When Ba₃Ge₂Si₂ (Immm, orthorhombic) is calculated with N12 (remark: doubtful: it includes the strain energy of another functional's geometry), the formation energy from the elements is -0.42 eV atom⁻¹.
When CaCoGe (P4/nmm, tetragonal) (at 3 GPa) is calculated with WC, the density of states N(E) averaged over approximately EF ± 0.2 eV is 0.733 states/eV per atom.
When BeCdHg₄Zn₂Te₈ (Cm, monoclinic) is calculated with HSE06, the calculated bandgap is 0.78 eV.
When Au₇AgCoSn₃ (Imm2, orthorhombic) is calculated with PBEsol (remark: doubtful), the density of states N(E) averaged over approximately EF ± 0.4 eV is 0.436 states/eV per atom and the spin polarization ratio near the Fermi energy is -26.40 %.
When SnPd₂SeS₂ (C2/m, monoclinic) is calculated with PET-OMat-S (machine-learned potential), the lowest zone-centre optic mode frequency (negative when imaginary) is 55.96 cm^-1.
We ran PBEsol on LaAu₂InO₄ (C2/m, monoclinic) (remark: doubtful) and found that its direction-averaged hole mass mh (harmonic mean) is 2.702 m0.
We ran PBEsol on Ag₂CdZn₃Ga₂S₈ (P1, triclinic) (-1.5% uniaxial strain along [010]) and found that its CBM effective mass is 0.15 m0.
We ran TM on Ta₂TiMoSi₄ (Pmm2, orthorhombic) and found that its density of states N(E) averaged over approximately EF ± 0.2 eV is 0.419 states/eV per atom.
We ran HSE06 on Ga₃AsBi₂ (P4/mmm, tetragonal) (on the lattice of Ga3PBi2) and found that its density of states N(E) averaged over approximately EF ± 0.2 eV is 0.421 states/eV per atom.
When Te2Se (P63mc) (+3% uniaxial strain along [0001]) is calculated with LDA (remark: doubtful), the direction-averaged hole mass mh (harmonic mean) is 0.365 m0.
When Ti₂TaAl (P4/mmm, tetragonal) is calculated with WC, the density of states N(E) averaged over approximately EF ± 0.2 eV is 1.035 states/eV per atom and the average electron speed at the Fermi level is 3.377 10⁵ m/s.
We ran optB88-vdW on cubic cadmium(II) sulfide (F4̄3m, cubic) (+3% uniaxial strain along [110]) and found that its CBM effective mass is 0.10 m0. When unstrained CdS (P63mc) is measured, the electron mass is 0.2 m_e (0 K).
We ran vdW-DF-C09 on PdNi₂AuIn₂ (Cmmm, orthorhombic) (remark: doubtful: it includes the strain energy of another functional's geometry) and found that its formation energy from the elements is -0.03 eV atom⁻¹.
We ran MACE-MPA-0 (machine-learned potential) on Sc₄RhNi₂Ga (R3̄m, rhombohedral) and found that its atomic volume is 16.9 Å³/atom.
We ran PBEsol on PtCuGaCd (F4̄3m, cubic) (remark: without LO-TO splitting) and found that its highest phonon wavenumber at q = 0 (without LO–TO splitting) is 171 cm^-1.
We ran HSE06 on PtSeO4 (Cmcm) (at 2.5 GPa) and found that its atomic volume is 11.6 Å³/atom.
When Ca₂MgPt₄Al₃ (P4̄m2, tetragonal) is calculated with MACE-MPA-0 (machine-learned potential), the formation energy from the elements is -0.99 eV atom⁻¹.
When Fe₆Al₂N (P4/mmm, tetragonal) is calculated with PBEsol+DMFT, the largest long-lived d-shell local moment in the paramagnetic state is 1.592 μB, the max. d-shell μ_inst is 2.217 μB and the mass enhancement m*/m is 3.163.
When In₂AlAsSb₂ (F222, orthorhombic) is calculated with OFR2, the density of states N(E) averaged over approximately EF ± 0.2 eV is 0.392 states/eV per atom.
We ran PBEsol on Ga₈P₇Sb (I4̄2m, tetragonal) (-0.8% biaxial strain in the (001) plane) and found that its CBM effective mass is 0.33 m0.
When RbPbBr3 (Pnma) (on the lattice of CsPbBr3) is calculated with r²SCAN, the CBM effective mass is 0.66 m0.
We ran SevenNet-0 (machine-learned potential) on Pd₈Ag₃ (C2/m, monoclinic) and found that its lowest zone-centre optic mode frequency (negative when imaginary) is 45.61 cm^-1.
We ran HSE06 on SrPb₂Se₃ (Immm, orthorhombic) and found that its formation energy from the elements is -1.16 eV atom⁻¹.
When Sc₃Zn₄Si₄ (Immm, orthorhombic) (-2.4% uniaxial strain along [010]) is calculated with r²SCAN, the cell length a is 4.018 Å, the b is 6.390 Å, the lattice parameter c is 13.80 Å, the theoretical density is 4.770 g/cm^3, the average nearest-neighbor distance ⟨dNN⟩ is 2.525 Å and the shortest center-to-vertex distance in the Zn coordination polyhedron is 2.384 Å.
When Hf2V2SiGe (Cmcm) is calculated with r²SCAN, the formation energy from the elements is -0.73 eV atom⁻¹.
When Cs₃MoO₃H₃ (R3, rhombohedral) (+1% uniaxial strain along [1-100]) is calculated with WC, the CBM effective mass is 1.05 m0.
We ran PBEsol on BaSrCa2Bi2O (I4mm) and found that its G_Hill is 26.66 GPa, its VRH Young's modulus is 65.75 GPa, its elastic tensor component C11 is 82.70 GPa, its elastic tensor component C12 is 31.68 GPa and its elastic tensor component C13 is 21.63 GPa.
We ran HSE06+D3(BJ) on vanadyl dibromide (Immm, orthorhombic) (spins ferromagnetic) and found that its largest local spin magnetic moment μ_spin is 1.106 μB.
When Sr2NiCu (P63/mmc) is calculated with PBEsol, the bulk modulus K is 26 GPa.
When SrNiIrSn₂ (P4/nmm, tetragonal) is calculated with PBEsol, the formation energy from the elements is -0.45 eV atom⁻¹.
We ran r²SCAN on W₂Se (C2/m, monoclinic) (on the lattice of Nb2Se) and found that its density of states N(E) averaged over approximately EF ± 0.4 eV is 0.522 states/eV per atom.
When Al3ScO6 (R-3) is calculated with DD-r²SCANH, the calculated lowest direct bandgap is 7.600 eV.